Calculations on N diffusion in W (bulk) with r2SCAN (remark: this method missed its lab check) yield an E_mig (interstitial N) of 0.82 eV.